Computed values

MoRh [R-3m], neutral missing rhodium atom, under -1% of biaxial strain in the (0001) plane ({111} on the underlying cubic axes), 32-atom cell by PBEsol -> mean outward shift of the defect site's first shell of neighbours -0.021 Å, largest shift of a host atom 0.030 Å
gamma-TiCu [P4/nmm], (100) surface, 9.4 Å film by r²SCAN -> work function 3.59 eV
Hf3CN2(001) surface [Immm], 4.8 Å film by r²SCAN -> work function 2.82 eV
ordered TaGa0.5Al0.5 [Pmmm] by PBEsol -> volume 16.3 Å³ per atom
corundum-type Rh2O3(0001) surface, 4.6 Å film by optB88-vdW -> ionization potential 5.05 eV
wurtzite InP [P63mc], (11-20) surface, 4.2 Å film by PBE -> surface energy 0.43 J/m² [experiment: InP (F-43m): surface energy = 0.86 J/m² ((110) face, fracture surface energy)]
Al2BP3 [I-4m2] by HSE06@PBE -> calculated band gap 1.62 eV
PdNi [C2/m] by MEAM (force field) -> shear modulus (Hill average) 61.66 GPa, Young's modulus (Hill average) 166.7 GPa, Poisson's ratio (Hill average) 0.352, longitudinal speed of sound in a polycrystal 5.074 km/s, transverse speed of sound in a polycrystal 2.425 km/s, elastic Debye temperature 344.7 K
Ti3O2(10-11) surface [R-3c], 6.3 Å film by PBEsol -> mean distance to the nearest neighbour 1.984 Å, distance between the film's outermost nuclei 5.213 Å, shortest distance between two atoms 1.898 Å
Co(111) surface [Fm-3m], 6.1 Å film by LDA -> density of states within about 0.2 eV of the Fermi level 1.388 states/eV per atom, spin polarisation near the Fermi level -77.19 %, largest spin moment on one atom 1.709 μB
HfNbS4 [P-3m1], scandium dopant on a hafnium site, 1 in 4 by r2SCAN+D3(BJ) -> substitution energy 0.44 eV
YScAlInN4 [Pmm2] by SCAN -> calculated band gap 1.70 eV
β-Ga2O3(100) surface, 11.9 Å film by HSE06@PBE -> calculated band gap 3.95 eV [experiment: bulk Ga2O3 (β, C2/m): optical gap = 4.7 eV (single crystal, (100) face, UV transmission)]
wurtzite BeO(11-20) surface, 5.4 Å film by PBEsol -> electron affinity 1.46 eV [experiment: BeO (P63mc): electron affinity = 1.5 eV]
ZrSiN2O [Cc] by MACE-MPA-0+D3(BJ) (machine-learned potential) -> shear modulus (Hill average) 37.53 GPa, Young's modulus (Hill average) 101.9 GPa, highest zone-centre vibration of the computed cell 861.0 cm⁻¹, Poisson's ratio (Hill average) 0.357, longitudinal speed of sound in a polycrystal 6.917 km/s, transverse speed of sound in a polycrystal 3.258 km/s
hafnon (HfSiO4) by LDA -> lattice constant a 6.532 Å, lattice constant c 5.937 Å [experiment: a = 6.569, c = 5.967 Å (zircon)]